DFT results

Formula  Space group  Theory  Remark  Result
Au2S3  Fdd2  SevenNet-l3i5 (machine-learned potential)  -  E_form 0.08 eV/atom
LiVTaO4  P4322  r²SCAN  -  total magnetic moment per atom 0.00 μ_B/atom
Na2MnO3  C2/m  HSEsol  not the ground state  calculated electronic band gap 3.26 eV
Pb2ZrTiO6  R3m  RPBE  -  ΔE (vs. Pmm2 phase) 15.24 meV atom⁻¹